Computed values

At the rev-vdW-DF2 level, CH3NH2(ads) → CH3(ads) + NH2(ads) on Al/Cu-terminated θ CuAl2(101) (remark: not checked against measurements) shows a reaction energy E_rxn, non-interacting separate adsorbates of -0.65 eV.
According to transition-state theory on HSE06-D3(BJ)//r2SCAN+rVV10 with a CCSD(T) cluster correction, the reaction SiH3* → SiH2* + H* (decomposition of an adsorbed fragment; the group's H moves to a surface C atom that is bonded to its site) at two bonded surface atoms (C-SiH3 and bare C) on otherwise hydrogen-terminated diamond (110) (in-plane supercell area of 1.07 nm²) (remark: r2SCAN+rVV10 missed its lab check on barriers; the reference surface relaxed to a lower form) has a barrier-crossing rate constant at 700 °C expressed as log10(k/s⁻¹) of 7.6, a barrier-crossing rate constant at 900 °C expressed as log10(k/s⁻¹) of 8.5 and a barrier-crossing rate constant at 1100 °C expressed as log10(k/s⁻¹) of 9.2.
At the RPBE//rev-vdW-DF2 level, SiH2I2* dissociation to SiH2I* and I* on the Ni/Si-terminated NiSi(111) surface at a preadsorbed Ni coverage of 7.8 nm⁻² (in-plane cell area 1.16 nm²) (remark: a bond is so stretched that an adsorbate may be little more than its pieces; the path may rise further; only an estimate, as no saddle converged; further bonds break past the saddle) shows a reverse activation energy relative to the separately adsorbed products of 0.44 eV.
At the r²SCAN level, an In atom (bonded to 4 O; to 5 O without the defect; 2.70 Å from the defect) at an O vacancy (charge 0; the missing O was bonded to 2 In and 2 Zn; nearest metals In at 1.8 Å, Zn at 1.8 Å, Zn at 2.5 Å, In at 2.7 Å and Zn at 3.1 Å) in a-InZnO (In:Zn = 1:2) (remark: not checked against measurements; a learned potential made the glass; with the core hole its sign may differ) shows an initial-state In 1s binding energy relative to the average for indium in the defect-free film of 0.33 eV and an In 1s binding energy shift in the initial-state approximation, relative to the same atom without the defect of 0.19 eV.
At the transition-state theory on r2SCAN+rVV10 level, the etch step (*O)3Si(OSi(CH3)3) + H2O(g) → (*O)3Si(OH) + Si(CH3)3(OH)(g) (H2O replacing OSi(CH3)3) on TMS-functionalized amorphous SiO2 with 2.1 O-TMS groups/nm² and 2.1 OH groups/nm² (scission of the 1.59 Å bond at the Si with starting Si-O bonds of 1.59, 1.61, 1.65 and 1.65 Å, in-plane cell area 1.45 nm²) (remark: this method missed its lab check on barriers; one patch of a glass that a learned potential made; one site of one small amorphous model) shows a log10 of the rate of passage through the TS in s⁻¹ per free site from the gas-phase reactant at 1 Torr and 25 °C of -11.7, a log10 of the rate of passage through the TS in s⁻¹ per free site from the gas-phase reactant at 1 Torr and 250 °C of -5.9, a log10 of the rate of passage through the TS in s⁻¹ per free site from the gas-phase reactant at 1 Torr and 600 °C of -2.7, a common logarithm of the rate coefficient in s⁻¹ for crossing the barrier from the adsorbed state at 25 °C of -7.9, a common logarithm of the rate coefficient in s⁻¹ for crossing the barrier from the adsorbed state at 250 °C of 0.4 and a common logarithm of the rate coefficient in s⁻¹ for crossing the barrier from the adsorbed state at 600 °C of 4.8.
At the r²SCAN level, AlP (F-43m) with Cd on 3.12% of the Al sites (7.6×10²⁰ cm⁻³) (periodic array of neutral dopants, at the undoped r2SCAN lattice, site symmetry -43m) (remark: not checked against measurements) shows a mean bond distance between the cadmium atom and its first neighbours of 2.518 Å, a displacement Δr of Cd relative to the host lattice site of 0.00 Å and an average first-shell distance around the replaced atom in the undoped lattice of 2.372 Å.
According to PBEsol on HSE06 geometries, the Mg-vacancy pair (Mg_Ti–Va_O) in rutile (titanium dioxide) (charge -1, spin 1/2, about C1 symmetry, nucleus: O with 3 Ti at 1.88 to 2.04 Å, 2.04 Å from the atom with the most spin, mean of 2 alike) (remark: the sign means little, as η is near 1) has a ¹⁷O quadrupolar coupling constant CQ of 0.92 MHz.
According to ωB97X-D3(BJ), the transition state of the gas-phase abstraction Co(Me-amd)2 + H → Co(CH3NC(CH3)NCH2)(Me-amd) + H2 (triplet path; Me-amd: N,N'-dimethylacetamidinate) (remark: spin-contaminated) has a breaking C–H bond length of 1.39 Å, a C-H Mayer bond order (breaking bond) of 0.41, a forming H-H bond distance of 1.10 Å and a forming-bond H-H bond order (Mayer) of 0.34.
At the LC-ωPBE-D3(BJ)/SMD//B3LYP-D4 with no outer waters and a literature proton hydration energy level, [Ta(C6H5O7)(OH)3]⁻ = [TaO(C6H5O7)(OH)2]²⁻ + H⁺ (aqueous) (ligand, in any protonation state: citrate) (remark: the same calculation in ωB97M-V/SMD missed its lab check; the method's mean absolute error on like measurements is 4.1 log units) shows an acid dissociation exponent at 25 °C of 8.3.
At the HSE level, the S-H pair (S_O–H_i) in monoclinic hafnia (space group P21/c, no. 14) (charge 0, spin 1/2, on the O site with 3 Hf at a mean 2.08 Å, about C1 symmetry, nucleus: O with 3 Hf at 2.05 to 2.13 Å and 1 H at 2.20 Å, 2.2 Å from the atom with the most spin) (remark: this charge is never the stable one) shows a ¹⁷O principal hyperfine coupling constant (smallest in magnitude) of -16.2 MHz, an intermediate-magnitude principal value of the ¹⁷O hyperfine tensor of -16.5 MHz, a ¹⁷O A-tensor eigenvalue of largest magnitude of -36.9 MHz and a core-polarization contribution to the ¹⁷O isotropic hyperfine coupling constant of 5.42 MHz.
At the PW6B95-D3(BJ)//ωB97X-D3(BJ) level, the protonolysis reaction TaI5(g) + H2O2(g) → Ta(OOH)I4(g) + HI(g) (remark: the same calculation in ωB97M-V missed its lab check on transition metals' reaction enthalpies) shows an enthalpy of reaction at 298 K of -26.2 kJ/mol.
According to PBEsol on r2SCAN+rVV10 geometries, free-standing wz-GaN(0001) (bulk space group P6_3mc, thickness of 7 cation layers) (2×2 cell, 3 pairs of OH⁻ (+ face) and H⁺ (− face), 1 Ga → In per 35 Å² cell, dopants mid-film in the middle layers) (remark: not checked against measurements) has a solution energy (taking up wurtzite InN and giving off wurtzite GaN) of 0.474 eV per In.